When a (110) slab of Nb₈Ni (space group I4/mmm) (20.3 Å thick film) is calculated with HSEsol, the WF is 4.78 eV.

When a (001) slab of SrCu₂In₅ (space group C2/m) (8.1 Å thick film) is calculated with r²SCAN+SOC, the computed electronic band gap is 0.00 eV.

When a (100) slab of MnGaAl₂ (space group I4/mmm) (3.7 Å thick film) is calculated with r2SCAN meta-GGA (remark: doubtful: the cell's symmetry or starting geometry may have kept it from a lower structure), the average DOS within approximately ±0.2 eV of the Fermi level is 0.616 states/eV per atom, the spin polarization P close to the Fermi level is -56.54 % and the max. atomic spin moment m_s is 2.165 μ_B.

When a neutral vacancy on the Cr sublattice (VCr) in Cr₃Se₈ (space group R3̄) (33-atom cell, Se-rich growth conditions) is calculated with r2SCAN meta-GGA (remark: doubtful: it includes the strain energy of another functional's geometry), the E_form is 0.68 eV.

We ran HSE06 hybrid DFT on Nb substituting for Ti in Ti2WAl (space group Fm-3m) (1 in 16) and found that its average DOS within approximately ±0.4 eV of the Fermi level is 0.490 states/eV per atom.

When Cs₃Ag₂Cl₃Br₂ (space group I4/mmm) is calculated with LAK (remark: doubtful: it includes the strain energy of another functional's geometry), the formation energy from the elements is -1.65 eV per atom.

We ran HSE06 hybrid DFT on VPd₅As (space group P4/mmm) and found that its average DOS within approximately ±0.4 eV of the Fermi level is 0.251 states/eV per atom, its spin polarization P close to the Fermi level is 34.32 % and its max. atomic spin moment m_s is 2.022 μ_B.

When a film with its surfaces parallel to the (100) planes of Ba₃Pd₇In₂ (thickness ≈ 14 Å, indices referred to the ordered cell) is calculated with GGA-PBEsol (remark: doubtful: a label or description may not fit the structure that was computed), the unit cell dimension a is 5.772 Å, the b lattice parameter is 9.372 Å, the average nearest-neighbour interatomic distance is 2.823 Å and the vertical distance between the top and bottom atoms is 12.96 Å.

We ran r2SCAN meta-GGA on a (010) slab of ordered Sn₀.₂₅Ge₀.₇₅ (space group Imm2) (slab thickness 13.7 Å, H-passivated) and found that its average DOS within approximately ±0.2 eV of the Fermi level is 0.022 states/eV per atom.

We ran optPBE-vdW on the (11-20) surface of Pd2Ni2AgIn5 (space group P3m1) (6.6 Å film) and found that its WF is 4.55 eV.

We ran GGA-PBEsol on a (001) slab of titanium orthosilicate (space group P4̄2₁m) (11.4 Å thick film) and found that its electron affinity χ is 3.47 eV.

When In₈PCAs₆ (space group P1) (short dopant–dopant distance) is calculated with r2SCAN meta-GGA (remark: doubtful: the reference from which the result counts may be unsound), the pair interaction energy (negative = attractive) is 0.010 eV.